First-principles data

At the DFT-PBEsol level, an atomically thin sheet of NbSSe (remark: doubtful) shows an electron work function of 5.68 eV.

At the DFT-PBEsol level, InAlSb2 (P-4m2) (-2.25% equibiaxial strain in (001)) shows a minimum optical phonon frequency ω_min at the Γ point (imaginary modes negative) of 43.79 cm⁻¹.

According to revPBE, InGe (P6_3/mmc) has an electronic DOS in a window of about ±0.2 eV centered on the Fermi energy of 0.472 states/eV per atom.

At the DFT-PBEsol level, an atomically thin sheet of NiO (constrained to the CuO lattice) shows an avg. NN distance r_NN of 1.907 Å, a distance between the outermost atomic planes of 0.000 Å and a mean distance between the nickel site and the 4 closest atoms of 1.907 Å.

According to DFT-PBEsol, TaSiC2 (P3m1) (+2% biaxial strain in the (0001) plane) has a cell parameter a of 3.278 Å, a c lattice constant of 16.07 Å, a crystallographic density D_x of 7.765 g cm⁻³, an avg. NN distance r_NN of 1.967 Å, a minimum first-shell distance around C of 1.875 Å and a maximum first-shell C–neighbour separation r_max of 2.124 Å.

According to DFT-r2SCAN, MnTiP2 (P-3m1) has an electronic DOS in a window of about ±0.2 eV centered on the Fermi energy of 0.519 states/eV per atom, a ⟨v_F⟩ of 4.206 10⁵ m/s, a DOS spin polarization near E_F of -6.71 % and a largest local spin magnetic moment μ_spin of 3.102 Bohr magnetons.

According to DFT-PBE, Lu2TaNbO8 (P2) ([100] axis strained uniaxially by -1.5%) has a calculated lowest direct band-gap energy E_dir of 3.769 eV.

According to HSE06@PBE, a sheet of ZrSe2 (+6% uniaxial strain in its plane, at right angles to a shortest lattice vector, other dimensions held) has a calculated lowest direct band-gap energy E_dir of 1.830 eV.

At the r²SCAN+D3(BJ) level, In3GaTeSe3 (Pm) shows a directionally averaged hole effective mass (harmonic mean) of 0.217 m0.

At the DFT-PBEsol level, Ga8As7P (P3m1) shows a cell parameter a of 3.969 Å, a c lattice constant of 26.16 Å, a crystallographic density D_x of 5.180 g cm⁻³, an avg. NN distance r_NN of 2.429 Å, a minimum first-shell distance around Ga of 2.370 Å and a maximum first-shell Ga–neighbour separation r_max of 2.460 Å.

When unstrained SiO2 (phase not stated) is measured, the band gap is 9.0 eV (indirect). According to GLLB-SC, SiO2 (P6_322) (+2.4% equibiaxial strain in (10-10)) has a calculated E_gap of 9.68 eV.

At the PET-OMat-S (machine-learned potential) level, W2PtAl5 (P4/mmm) shows a Voigt–Reuss–Hill shear modulus of 77.80 GPa, an isotropic Young's modulus in the Voigt–Reuss–Hill (VRH) scheme of 199.9 GPa, an elastic modulus C11 of 238.4 GPa, an elastic modulus C12 of 147.7 GPa, an elastic modulus C13 of 82.22 GPa and an elastic modulus C33 of 293.5 GPa.

At the PET-OMat-S (machine-learned potential) level, GaInSb2 (P3m1) (+2% equibiaxial strain in (0001)) shows a strain energy of 7.221 meV/atom and a mean in-plane stress (negative in compression) of 1.633 GPa.

According to PET-MAD-S 1.6 (machine-learned potential), Na6ZnTl2 (C2/m) (remark: doubtful) has a minimum optical phonon frequency ω_min at the Γ point (imaginary modes negative) of 28.11 cm⁻¹.

According to DFT-PBE, hexagonal FeTe (P63/mmc) has a total magnetic moment per atom of 0.94 μB/atom.

At the DFT-PBE level, In5GaAlN7 (R3m) (+2.4% (0001) biaxial strain, out-of-plane dimension fixed) shows an avg. NN distance r_NN of 2.101 Å, a minimum first-shell distance around Al of 1.890 Å and a maximum first-shell Al–neighbour separation r_max of 2.108 Å.